DFT results

According to RPBE, the RuZn3 (0001) surface (P63/mmc) (remark: on (0001), nearest to Ru) has a DFT-RPBE H2 dissociation barrier starting from the gas-phase molecule of 0.10 eV, a DFT-RPBE transition state energy for dissociative chemisorption of H2 of 0.10 eV and an E_ads(dissociated H2, adjacent fragments, RPBE) of -0.63 eV.

According to RPBE, the Pt2CuGa (111) surface (P4/mmm) (remark: on (111), nearest to Pt) has a DFT-RPBE H2 dissociation barrier starting from the gas-phase molecule of 0.28 eV, a DFT-RPBE transition state energy for dissociative chemisorption of H2 of 0.28 eV and an E_ads(dissociated H2, adjacent fragments, RPBE) of -0.39 eV.

According to RPBE, the Fe2Ga (01-11) surface (P-3m1) (remark: on (01−11), nearest to Fe) has a DFT-RPBE H2 dissociation barrier starting from the gas-phase molecule of 0.12 eV.

At the RPBE level, the Zr4TlC2Bi3 (0001) surface (R-3m) (remark: on (0001), next to Bi and Tl) shows a DFT-RPBE H2 dissociation barrier starting from the gas-phase molecule of 1.94 eV, a DFT-RPBE transition state energy for dissociative chemisorption of H2 of 1.94 eV and an E_ads(dissociated H2, adjacent fragments, RPBE) of 1.77 eV.

At the RPBE level, the Ru3Ga (001) surface (C2/m) (remark: on (001), nearest to Ru) shows a DFT-RPBE H2 dissociation barrier starting from the gas-phase molecule of 0.66 eV and a DFT-RPBE transition state energy for dissociative chemisorption of H2 of 0.66 eV.

At the RPBE level, the CoZn3 (112) surface (I4/mmm) (remark: on (112), nearest to Co) shows a DFT-RPBE H2 dissociation barrier starting from the gas-phase molecule of 0.15 eV and a DFT-RPBE transition state energy for dissociative chemisorption of H2 of 0.15 eV.

At the RPBE level, the SrLaPTe (11-20) surface (R3m) (remark: on (11−20), next to La and P) shows a DFT-RPBE H2 dissociation barrier starting from the gas-phase molecule of 0.23 eV and a DFT-RPBE transition state energy for dissociative chemisorption of H2 of 0.23 eV.

At the RPBE level, the Hf3TlB5 (0001) surface (P-6m2) (remark: on (0001), next to Tl) shows a DFT-RPBE H2 dissociation barrier starting from the gas-phase molecule of 1.98 eV, a DFT-RPBE transition state energy for dissociative chemisorption of H2 of 1.98 eV and an E_ads(dissociated H2, adjacent fragments, RPBE) of 1.52 eV.

At the RPBE level, the (101) surface of Pt2GeSi (Pmn21) (remark: on the Si side of (101), nearest to Si) shows a DFT-RPBE H2 dissociation barrier starting from the gas-phase molecule of 0.59 eV and a DFT-RPBE transition state energy for dissociative chemisorption of H2 of 0.59 eV.

At the RPBE level, the BaSiN2 (010) surface (Cmce) (remark: on (010), nearest to N) shows a DFT-RPBE H2 dissociation barrier starting from the gas-phase molecule of 0.12 eV and a DFT-RPBE transition state energy for dissociative chemisorption of H2 of 0.12 eV.

At the RPBE level, the Ni3SnGe (0001) surface (R-3m) (remark: on (0001), next to Ni) shows a DFT-RPBE H2 dissociation barrier starting from the gas-phase molecule of 0.52 eV, a DFT-RPBE transition state energy for dissociative chemisorption of H2 of 0.52 eV and an E_ads(dissociated H2, adjacent fragments, RPBE) of -0.31 eV.

At the RPBE level, the V10Re3Fe3Sb2 (001) surface (I4/mmm) (remark: on (001), next to V) shows a DFT-RPBE H2 dissociation barrier starting from the gas-phase molecule of 1.26 eV, a DFT-RPBE transition state energy for dissociative chemisorption of H2 of 1.26 eV and an E_ads(dissociated H2, adjacent fragments, RPBE) of 0.99 eV.